Simulation summary

With transition-state theory on rev-vdW-DF2//r²SCAN+rVV10, we obtain for the reaction PH3(g) → PH2* + H* (dissociative adsorption) at the two atoms of one dimer (bare Si and bare Si) on clean, fully strained Si0.25Ge0.75(001)-2×1, lattice-matched in plane to Si (strain −3.0%) (2.36 nm² slab cell) (remark: r2SCAN+rVV10 missed its lab check on barriers; one random arrangement of the alloy) a log10 of the reaction rate per free site in s⁻¹ from the gas at 1 Torr and 300 °C of 4.5, a log10 of the reaction rate per free site in s⁻¹ from the gas at 1 Torr and 400 °C of 4.2, a log10 of the reaction rate per free site in s⁻¹ from the gas at 1 Torr and 500 °C of 4.0, a log10(k/s⁻¹) from the adsorbed state at 300 °C of 7.0, a log10(k/s⁻¹) from the adsorbed state at 400 °C of 7.8 and a log10(k/s⁻¹) from the adsorbed state at 500 °C of 8.4.
With ωB97M-V//ωB97X-D3(BJ), we obtain for the dissociative attachment process e + FCO → F⁻ + CO in the gas phase (remark: not checked against measurements) a 0 K thermochemical threshold energy of -1.87 eV.
With G0W0 from r²SCAN + r²SCAN+rVV10 relaxation energies, we obtain for Ru on W's site in 2H-WSe2 in P63/mmc (remark: less sure for a partly filled d or f shell; a lower state may be missing; not converged with the cell's size; not checked against measurements) a (−/0) CTL above the VBM of 1.32 eV.
With r2SCAN meta-GGA, we obtain for (110) cleavage through a layer of substitutional S on Mo sites in molybdenum in Im-3m, No. 229 (sulfur sheet concentration 3.56/nm², equivalent to 1 in every 4 primitive planar cells, neutral supercell, split at an interlayer distance of 2.23 Å) (remark: this method missed its lab check) a relaxed ΔW_sep per S atom (bulk-to-surface E_seg, negative if embrittling) of -2.96 eV and a change in relaxed work of separation ΔW_sep/W_sep,0 relative to the pure crystal of -27.9 %.